First-principles data

## FeMn (Pm-3m)
DFT (LDA) results
remark: doubtful: the average over energy may be far from the value at the Fermi level itself, and can even change the other way
near-Fermi-level density of states (DOS, window half-width ≈ 0.4 eV): 1.413 states/eV per atom

## TiTaSi4 (F222)
revPBE results
near-Fermi-level density of states (DOS, window half-width ≈ 0.4 eV): 0.285 states/eV per atom

## HfTa2C3 (P-3m1)
TPSS results
near-Fermi-level density of states (DOS, window half-width ≈ 0.4 eV): 0.281 states/eV per atom

## 1T-NiTe2 (P-3m1)
DFT (LDA) results
near-Fermi-level density of states (DOS, window half-width ≈ 0.4 eV): 0.521 states/eV per atom